Calculations on HfNi₂As₂(112̄0) (P3̄m1, No. 164) (d_slab = 3.9 Å) with r²SCAN+rVV10 yield a surface formation energy of 1.40 J/m^2. With DD-r²SCANH+SOC, we obtain for Hf₄ZrS₆Se₄ (P3m1, No. 156) a calculated maximum bandgap in the neighbourhood of the Fermi energy of 1.312 eV and a calculated energy of the lowest unoccupied state relative to the highest occupied state of 1.312 eV. With r2SCAN meta-GGA, we obtain for Si substituting for As in Sr5As3 (P63/mcm) (1 in 12) a substitutional energy of 2.23 eV. Calculations on CaBi2S4 (R-3m) with SevenNet-0+D3(BJ) (machine-learned potential) yield a wavenumber of the lowest-lying optical phonon at the Brillouin zone centre (negative if imaginary) of 30.00 cm^-1.